## bond scission of adsorbed CH3CH(CH)NC(CH3)NCH(CH)CH3 that gives CH3CH(C)NC(CH3)NCH(CH)CH3* and H* on cobalt (0001)
rev-vdW-DF2 results
remark: not checked against measurements
ΔE_rxn (species adsorbed separately): -0.09 eV

## germanium-doped P6₃mc ZnO with 2.08% substitution on the zinc sublattice (8.8×10²⁰ dopant atoms/cm³), periodic charge-neutral doping, pristine r2SCAN lattice constants, SOC not included
TASK on r2SCAN geometries results
remark: the same calculation in HSE06 missed its lab check
rigid-band blue shift of the absorption edge of the undoped host at the same electron density: 1.584 eV
optical effective mass m*_opt from rigidly filling the undoped host's conduction band with as many electrons: 0.506 m_e
unscreened ħω_p (undoped host, rigid bands, same electron concentration): 2.19 eV

## cubic diamond (C), substitutional F atom, lowest formation energy configuration for each q
DD-r2SCAN results
relaxation volume in charge state +1 with the Fermi level at the valence band maximum: 6.2 Å³
relaxation volume in charge state +1 with the Fermi level at the conduction band minimum: 7.1 Å³
minimum dE_f/dε over defect orientations for biaxial tensile strain in the (001) plane, q = +1, EF at the VBM: -349 meV/%
max. slope of formation energy vs. (001) biaxial tensile strain across orientational variants of the defect, q = +1, EF = VBM: -273 meV/%
rate of change of the formation energy with uniaxial-stress tensile strain along [110], q = +1, Fermi energy at the valence band edge, lowest value over orientations: -187 meV/%
max. dE_f/dε over orientations (uniaxial stress ∥ [110], tensile ε > 0, q = +1, EF = E_VBM): -119 meV/%

## amorphous oxide with a metal composition of In:Ga:Zn = 1:1:4, O atom (bonded to 2 In, 1 Ga and 1 Zn; 3.92 Å from the defect) at an O vacancy holding one H (charge -1; as H on metal; the missing O was bonded to 1 Ga and 2 Zn; nearest metals Ga at 1.9 Å, Zn at 2.0 Å, Zn at 2.5 Å, Zn at 3.5 Å and Zn at 3.6 Å)
LAK on r2SCAN geometries results
remark: such values missed their lab check; a learned potential made the glass; metals trap two of the electrons, and in HSE06 such forms are almost never as stable as charge +1; includes a lasting rearrangement of the glass
nuclear quadrupole coupling constant C_Q of ¹⁷O: 3.04 MHz

## an adlayer of OH on Si-terminated C49-TiSi2(021) (axes a < c < b), 1.36 nm² cell
rev-vdW-DF2 results
remark: the surface itself rearranges
work function of the adsorbate-covered surface at 9.6 per nm²: 3.42 eV
layer-averaged Bader charge of the adsorbates at a surface density of 9.6 nm⁻²: -0.81 e
work function of the adsorbate-covered surface at 11.1 per nm²: 3.35 eV
layer-averaged Bader charge of the adsorbates at a surface density of 11.1 nm⁻²: -0.81 e
work function of the adsorbate-covered surface at 17.7 per nm²: 3.29 eV
layer-averaged Bader charge of the adsorbates at a surface density of 17.7 nm⁻²: -0.81 e

## the reaction CoCp2* → Co(cyclo[CCHCHCHCH])(Cp)* + H* on Co/Si-terminated CoSi(100) precovered with 20.5 Co per nm², 1.56 nm² cell
harmonic transition-state theory on RPBE//rev-vdW-DF2 results
remark: may include the slab's own magnetism; it may split as it lands; may be too fast, as any rise to the separated fragments isn't counted
decadic logarithm of the forward rate coefficient in s⁻¹ at 200 °C: 3.7
decadic logarithm of the forward rate coefficient in s⁻¹ at 300 °C: 5.4
decadic logarithm of the forward rate coefficient in s⁻¹ at 400 °C: 6.5

## gaseous GeH2(AsH3)
PBE0-D3(BJ) results
dipole moment: 3.13 D
HOMO energy, E_HOMO: -6.26 eV
calculated H-L gap: 5.08 eV
ZPE: 98.8 kJ/mol
standard molar entropy at 298 K: 315 J/(mol K)
calculated harmonic wavenumber of the strongest IR absorption band: 1883 cm⁻¹

## amorphous oxide with a metal composition of In:Ga:Zn = 1:3:6, O atom (neighbours Zn at 1.93 Å (which has 4 O), Zn at 1.99 Å (4 O), Ga at 2.06 Å (5 O), In at 2.12 Å (6 O)), melt-quench model no. 4, without defects, 1 eV smearing, energy calibration from the experimental ZnO peak position
LAK with a full core hole on r2SCAN geometries results
remark: such values missed their lab check; a learned potential made the glass
photon energy at which the O K-edge absorption cross section first reaches 0.25 Mb: 532.38 eV
E_centroid (O K-edge XAS, 528–548 eV): 538.80 eV
location of the 1st of 3 maxima in the O K-edge absorption cross-section: 534.8 eV
O K-edge XAS peak position (peak 2 of 3): 538.1 eV
oxygen K-edge NEXAFS peak position (3rd peak out of 3): 540.6 eV

## In-Ga-O in the amorphous phase (In:Ga at. ratio 1:1), H on metal at an O vacancy holding two H (charge 0)
LAK on r2SCAN geometries results
remark: such values missed their lab check, which had only other elements; a learned potential made the glass; some sites include a lasting rearrangement of the glass
magnitude of the ²H NQCC C_Q, 8-site average: 0.068 MHz
minimum magnitude of the ²H quadrupolar coupling constant C_Q over 8 sites: 0.029 MHz
max. absolute ²H QCC (C_Q, 8 sites): 0.090 MHz
²H C_Q magnitude std. dev. (1σ, 8 sites): 0.022 MHz

## the Σ5 (110)/(7-10)[001] asymmetric tilt grain boundary in rock-salt TiN
PBEsol results
remark: not checked against measurements; may depend on the cell's size
work of separation per unit area: 1.83 J/m^2

## trimethyl(pyrrolidino)silane adsorbed on amorphous HfO2 with 6.7 OH per nm², molecular adsorption, coverage 0.84 nm⁻²
r2SCAN+rVV10 results
remark: one small patch, and a learned potential made the glass
slab deformation energy: 0.31 eV
adsorbate preparation energy: 0.24 eV
interaction energy of the deformed adsorbate and surface: -1.80 eV
non-local van der Waals contribution to the adsorption energy: -0.82 eV

## reactant complex of the gas-phase abstraction Rh(C2H4)2(acac) + OH → Rh(CH3C(O)CHC(CH2)O)(C2H4)2 + H2O, doublet; acac: acetylacetonate
PBE0-D3(BJ)//ωB97X-D3(BJ) results
remark: not checked against measurements
H − H(separated reactants) at 298 K: -104.8 kJ/mol

## aqueous Ge(OH)3-OSiH3 + NH3 reaction (Ge–O cleavage, SiGe oxide cluster model), with 3 extra explicit water molecules and 1 M etchant, via an associative route
ωB97M-V/SMD//B3LYP-D4 results
remark: this method missed its lab check
Gibbs free energy of the third intermediate (adduct) relative to the separated reactants at 25 °C: 48.7 kJ/mol
ΔG of the product complex vs. separated reactants (25 °C): 18.7 kJ/mol

## COH(a) → CO(a) + H(a) on CoSi2(110)-Co/Si
RPBE//rev-vdW-DF2 results
ETS − EIS, with the adsorbed reactant as initial state: 0.74 eV

## Si–H bond cleavage in the silicon cluster model SiH(SiH3)2-H by HF2⁻ in aqueous solution, with 4 extra explicit water molecules and 1 M etchant, via an associative route
ωB97M-V/C-PCM//B3LYP-D4 results
remark: this method missed its lab check
Gibbs free energy of association of the separated reactants into the reactant complex at 25 °C: 36.5 kJ/mol
G_rel of the 1st TS (forming Si–F bond, 25 °C, zero at separated reactants): 75.9 kJ/mol
ΔG(separated reactants → intermediate adduct) at 25 °C: 62.2 kJ/mol
ΔG(TS2, Si–H cleavage + H transfer) vs. separated reactants at 25 °C: 79.9 kJ/mol
ΔG of the product complex vs. separated reactants (25 °C): -39.5 kJ/mol

## neutral aqueous hydrolysis of SiH(SiH3)2-H (a molecular model of silicon) at the Si–H bond, neat H₂O, associative path, 3 added explicit H₂O
ωB97M-V/SMD//B3LYP-D4 results
remark: this method missed its lab check; the change with temperature is unreliable
Gibbs free energy barrier at 80 °C (largest rise from the reactants or any preceding minimum): 137.2 kJ/mol
log10 of the pseudo-first-order Eyring rate constant per bond in s⁻¹ at 80 °C in pure water: -7.4
Gibbs free energy barrier at 160 °C (largest rise from the reactants or any preceding minimum): 151.1 kJ/mol
log10 of the pseudo-first-order Eyring rate constant per bond in s⁻¹ at 160 °C in pure water: -5.3

## Hf0.5Zr0.5O2:La (Pca2₁, 6.25% cation-site substitution, 1.56% of O sites vacant for charge balance), film orientation (111), +2% biaxial strain, Hf15Zr15La2O63 simulation cell, one quasi-random structure
PBEsol results
remark: not checked against measurements
εr^S (static, mean): 29.2
through-thickness static dielectric constant at fixed strain: 27.6
tr(ε∞)/3: 5.27
ε11^S (static, a = long axis): 23.8
εb at fixed strain (static): 30.4
clamped static relative permittivity along the polar axis c: 33.5

## amorphous In-Zn oxide (In:Zn = 1:2), O atom (bonded to 1 In and 2 Zn; 1.80 Å from the defect) at interstitial H (charge +1; as a hydroxyl; nearest metals Zn at 2.3 Å, In at 2.6 Å, In at 2.8 Å, In at 2.9 Å and Zn at 3.2 Å)
HSE06 on r2SCAN geometries results
remark: such values missed their lab check; a learned potential made the glass
nuclear quadrupole coupling constant C_Q of ¹⁷O: 4.27 MHz

## amorphous SiO2 surface with an OH density of 4.1 nm⁻², etch step (*O)2SiF2 + HF(g) + NH3(g) → (*O)SiF3 + *OH + NH3(g) (HF breaking the Si-O back bond, with NH3 as the proton's relay; once the site has reacted with 1 HF), initial first coordination shell of one Si: F at 1.57, 1.58 Å and O at 1.59, 1.61 Å, in-plane cell area 1.45 nm²
transition-state theory on RPBE//r2SCAN+rVV10 results
remark: r2SCAN+rVV10 missed its lab check on barriers; a higher saddle may lie on the way; one patch of a glass that a learned potential made; one site of one small amorphous model; the products lie above the transition state; the surface is metastable, as it has a lower form
log10 of the rate constant (s⁻¹) from the adsorbed state at 25 °C: -0.6
log10 of the rate constant (s⁻¹) from the adsorbed state at 250 °C: 5.0
log10 of the rate constant (s⁻¹) from the adsorbed state at 600 °C: 7.9

## gas-phase dissociative ionization e⁻ + MnCp2 → MnCp⁺ + Cp + 2 e⁻
ωB97M-V//ωB97X-D3(BJ) results
remark: not checked against measurements; a ground state's spin is unsure
thermochemical threshold at 0 K: 9.65 eV

## reaction Ni(CO)4* → Ni(CO)3* + CO* on Al/Ni-terminated NiAl(110) precovered with 3.2 CH3 per nm², cell cross-section 0.94 nm^2
harmonic transition-state theory on RPBE//rev-vdW-DF2 results
remark: may be too fast, as any rise to the separated fragments isn't counted
log10 γ (reaction probability per gas-phase collision with the surface, no blocking by the layer, 300 °C): -4.0

## HCO* ⟶ CO* + H* at the Ni-terminated (100) facet of δ-phase Ni2Si (lattice constants b < a < c)
harmonic transition-state theory on optB88-vdW//rev-vdW-DF2 results
remark: the same calculation in rev-vdW-DF2 missed its lab check on barriers
decadic logarithm of the forward rate coefficient in s⁻¹ at 200 °C: 5.9
decadic logarithm of the forward rate coefficient in s⁻¹ at 300 °C: 7.3
decadic logarithm of the forward rate coefficient in s⁻¹ at 400 °C: 8.3
log10(k_rev/s⁻¹) at 300 °C, per site at unit coverages: -1.3

## Mo(110) (clean surface), reaction [C5H14NSi]* + Hf(NMe2)4 → NMe2* + [C5H14NSi]Hf(NMe2)3* (Hf(NMe2)4 = tetrakis(dimethylamido)hafnium) at a full inhibitor layer of (dimethylamino)trimethylsilane (bound by SiMe3(NMe2) → SiC5H14N* + ½ H2; 2.0 per nm²), 10 Pa gas pressure, 1.54 nm² cell
transition-state theory on r2SCAN+rVV10 results
remark: not checked against measurements; with estimated vibrations
log10 of the site-normalized net reaction rate in s⁻¹ at 150 °C, with competing channels neglected: -26.3
log10 of the site-normalized net reaction rate in s⁻¹ at 250 °C, with competing channels neglected: -22.5
log10 of the site-normalized net reaction rate in s⁻¹ at 350 °C, with competing channels neglected: -19.8

## MgCp2 adsorbed on 4H-SiC(0001), with one OH on each top Si atom, molecular adsorption, coverage 1.02 nm⁻²
RPBE-D3//r2SCAN+rVV10 results
remark: not checked against measurements; an idealized termination
ΔE_ads (negative means binding): -0.47 eV